| Formula | Case | Theory | Remark | avg. bond length (stretching bonds) [angstrom] |
|---|---|---|---|---|
| a-SiO₂ with 4.1 surface OH sites per nm² | band of the Si-O stretch of OH bonded to Si (the higher in wavenumber of 2 such; 2 modes per cell) at the reacting site after the step O-H* + SiMe3(NMe2) → O-SiMe2(NMe2)* + CH4, 1.5 nm² cell | DFT-PBEsol | one small patch, and a learned potential made the glass; the product may have lower forms | 1.611 |